bcc TeF6 (Im-3m): theory against experiment

Density
- calculated, r2SCAN: 3 g/cm³
- expt.: 3.16 g/cm³ (cubic, 233 K, X-ray lattice constant)